DFT results

* wurtzite GaN (space group P63mc), Mn on Ga's site next to interstitial Be, charge +2, spin 2, about Cs symmetry, nucleus: Mn with 4 N at 1.93 to 2.21 Å, part of the defect and with the most spin: r2SCAN on HSE06 geometries (remark: not checked against measurements) quadrupole coupling eQVzz/h of ⁵⁵Mn 71.6 MHz